Simulation summary

Task: estimate the r²SCAN result for amorphous AlSiHfTaOx (Al:Si:Hf:Ta = 72:12:9:7) (remark: a learned potential made the glass).
Answer: low-frequency dielectric constant 9.549

Q: What does r²SCAN give for amorphous hafnium titanium oxide (Hf0.55Ti0.45O2) (remark: a learned potential made the glass)?
A: The low-frequency dielectric constant is 23.250.

Task: estimate the r²SCAN result for amorphous SiAlNaOx (Si:Al:Na = 60:34:6) (remark: a learned potential made the glass).
Answer: low-frequency dielectric constant 4.828

Task: estimate the r²SCAN result for amorphous HfYLaOx (Hf:Y:La = 60:32:8) (remark: a learned potential made the glass).
Answer: low-frequency dielectric constant 20.665

Task: estimate the r²SCAN result for amorphous ZnMgGeSnOx (Zn:Mg:Ge:Sn = 50:29:16:5) (remark: a learned potential made the glass).
Answer: low-frequency dielectric constant 10.934

Task: estimate the r²SCAN result for amorphous InZnGaSnOx (In:Zn:Ga:Sn = 64:21:9:6) (remark: a learned potential made the glass).
Answer: low-frequency dielectric constant 14.716

Task: estimate the r²SCAN result for amorphous Ge–Te–S (43 at.% Ge, 36 at.% Te and 21 at.% S) (remark: a learned potential made the glass).
Answer: low-frequency dielectric constant 21.376

Task: estimate the r²SCAN result for amorphous Hf-Si-O-N (cation ratio Hf:Si = 58:42, N/(N+O) = 0.06) (remark: a learned potential made the glass).
Answer: low-frequency dielectric constant 11.440

Task: estimate the r²SCAN result for amorphous SiLaBaOx (Si:La:Ba = 73:15:12) (remark: a learned potential made the glass).
Answer: low-frequency dielectric constant 8.255

Task: estimate the r²SCAN result for amorphous Ge35Sb8Se57 (remark: a learned potential made the glass).
Answer: low-frequency dielectric constant 15.806

Q: What does r²SCAN give for amorphous Si-Zr-O-N (cation ratio Si:Zr = 94:6, N/(N+O) = 0.22) (remark: a learned potential made the glass)?
A: The low-frequency dielectric constant is 5.110.

Task: estimate the r²SCAN result for amorphous SiAlTeOx (Si:Al:Te = 38:5:57) (remark: a learned potential made the glass).
Answer: low-frequency dielectric constant 12.425

Task: estimate the r²SCAN result for amorphous Hf40Zr26Al18Ta16 oxide (remark: a learned potential made the glass).
Answer: low-frequency dielectric constant 18.903

Task: estimate the r²SCAN result for amorphous La72Al15Hf13 oxynitride with 41% N (remark: a learned potential made the glass).
Answer: low-frequency dielectric constant 26.696

Q: What does r²SCAN give for amorphous tantalum silicon oxide (Si/(Ta+Si) = 0.15) (remark: a learned potential made the glass)?
A: The low-frequency dielectric constant is 16.558.

Q: What does r²SCAN give for amorphous SiAlLaOx (Si:Al:La = 62:20:18) (remark: a learned potential made the glass)?
A: The low-frequency dielectric constant is 8.879.

Task: estimate the r²SCAN result for amorphous Hf-La-Zr-O-N (cation ratio Hf:La:Zr = 51:37:12, N/(N+O) = 0.46) (remark: a learned potential made the glass).
Answer: low-frequency dielectric constant 24.541

Task: estimate the r²SCAN result for amorphous ZrHfBaOx (Zr:Hf:Ba = 74:20:6) (remark: a learned potential made the glass).
Answer: low-frequency dielectric constant 21.266

Q: What does r²SCAN give for amorphous As17Ge16Se67 (remark: a learned potential made the glass)?
A: The low-frequency dielectric constant is 9.599.

Task: estimate the r²SCAN result for amorphous Ge–As–Se–S (5 at.% Ge, 22 at.% As, 51 at.% Se and 22 at.% S) (remark: a learned potential made the glass).
Answer: low-frequency dielectric constant 7.848

Q: What does r²SCAN give for amorphous silicon boron oxide (B/(Si+B) = 0.09) (remark: a learned potential made the glass)?
A: The low-frequency dielectric constant is 3.747.

Q: What does r²SCAN give for amorphous In38Zn37Al25 oxide (remark: a learned potential made the glass)?
A: The low-frequency dielectric constant is 12.187.

Task: estimate the r²SCAN result for amorphous hafnium scandium magnesium oxide (Sc/(Hf+Sc+Mg) = 0.13, Mg/(Hf+Sc+Mg) = 0.05) (remark: a learned potential made the glass).
Answer: low-frequency dielectric constant 18.912

Q: What does r²SCAN give for amorphous Zr-Hf-O-N (cation ratio Zr:Hf = 54:46, N/(N+O) = 0.42) (remark: a learned potential made the glass)?
A: The low-frequency dielectric constant is 27.280.